a-In–Ga–Zn–O with cation ratio In:Ga:Zn = 1:2:1, O atom (bonded to 1 In and 2 Ga; to 3 Ga without the defect; 3.32 Å from the defect) at an O vacancy (charge 0; the missing O was bonded to 1 In and 2 Ga; nearest metals Ga at 1.4 Å, Ga at 1.5 Å, In at 3.3 Å, In at 3.4 Å and Ga at 3.5 Å)
functional: HSE06 on r²SCAN geometries
remark: such values missed their lab check; a learned potential made the glass; includes a lasting rearrangement of the glass
¹⁷O quadrupole coupling C_Q (eQV_zz/h): 3.42 MHz

amorphous InGaZnO4 with a low mass density of 4.75 g cm⁻³, O atom (bonded to 3 In and 1 Ga; 3.98 Å from the defect) at an O vacancy (charge +2; the missing O was bonded to 3 In and 1 Ga; nearest metals In at 2.0 Å, In at 2.2 Å, Ga at 2.4 Å, In at 2.8 Å and Zn at 3.6 Å)
functional: HSE06 on r²SCAN geometries
remark: such values missed their lab check; a learned potential made the glass; includes a lasting rearrangement of the glass
¹⁷O quadrupole coupling C_Q (eQV_zz/h): 4.04 MHz

amorphous InZnO_x (In/Zn = 1/5), O atom (bonded to 2 In and 2 Zn; 2.80 Å from the defect) at an O vacancy holding two H (charge +2; as one H on metal and a hydroxyl; the missing O was bonded to 2 In and 2 Zn; nearest metals Zn at 1.9 Å, Zn at 1.9 Å, In at 2.6 Å, In at 2.9 Å and Zn at 3.3 Å)
functional: LAK on r²SCAN geometries
remark: such values missed their lab check; a learned potential made the glass
¹⁷O quadrupole coupling C_Q (eQV_zz/h): 2.60 MHz

amorphous InZnO_x (In/Zn = 2/1), O atom (bonded to 4 In at 2.06 to 2.30 Å), non-defective cell, melt-quench realization 7
functional: r²SCAN with semicore states
remark: such values missed their lab check; a learned potential made the glass
¹⁷O quadrupole coupling C_Q (eQV_zz/h): 1.83 MHz

amorphous In-Ga-Zn oxide (In:Ga:Zn = 3:2:1), O atom (bonded to 3 In and 1 Zn; 2.37 Å from the defect) at an O vacancy holding one H (charge -1; as H on metal; the missing O was bonded to 2 In, 1 Ga and 1 Zn; nearest metals Zn at 1.8 Å, Ga at 2.0 Å, In at 2.2 Å, In at 2.6 Å and In at 3.3 Å)
functional: r²SCAN
remark: such values missed their lab check; a learned potential made the glass; it may ionize in a larger cell; metals trap two of the electrons, and in HSE06 such forms are almost never as stable as charge +1; includes a lasting rearrangement of the glass
¹⁷O quadrupole coupling C_Q (eQV_zz/h): -2.45 MHz
asymmetry parameter η of the electric field gradient tensor: 0.82

amorphous InZnO_x (In/Zn = 5/1), O atom (bonded to 3 In; 3.09 Å from the defect) at interstitial H (charge -1; as H on metal; nearest metals Zn at 1.7 Å, In at 2.2 Å, In at 2.4 Å, Zn at 3.1 Å and In at 3.1 Å)
functional: HSE06 on r²SCAN geometries
remark: such values missed their lab check; a learned potential made the glass; usually not the lowest form at this charge; includes a lasting rearrangement of the glass
¹⁷O quadrupole coupling C_Q (eQV_zz/h): 4.91 MHz

a-In–Ga–Zn–O with cation ratio In:Ga:Zn = 2:3:1, O atom (bonded to 2 In, 1 Ga and 1 Zn; 3.38 Å from the defect) at interstitial H (charge +1; as a hydroxyl; nearest metals Ga at 2.6 Å, Zn at 2.6 Å, In at 2.7 Å, In at 2.7 Å and In at 2.7 Å)
functional: HSE06 on r²SCAN geometries
remark: such values missed their lab check; a learned potential made the glass; the structure isn't a minimum in HSE06; includes a lasting rearrangement of the glass
¹⁷O quadrupole coupling C_Q (eQV_zz/h): 3.39 MHz

a-In–Ga–Zn–O with cation ratio In:Ga:Zn = 5:1:6, O atom (bonded to 1 In and 3 Zn at 1.97 to 2.10 Å), non-defective cell, melt-quench realization 5
functional: LAK on r²SCAN geometries
remark: such values missed their lab check; a learned potential made the glass
¹⁷O quadrupole coupling C_Q (eQV_zz/h): -2.69 MHz